Sn2Rh (Fm-3m) | PBEsol | density of states within about 0.2 eV of the Fermi level: 0.387 states/eV per atom | mean Fermi velocity: 8.405 10⁵ m/s | energy relative to the Fddd structure: -38.06 meV/atom
AlTi4C2O (P-6m2), in the Ti4GaC2O lattice | AM05 | density of states within about 0.2 eV of the Fermi level: 0.370 states/eV per atom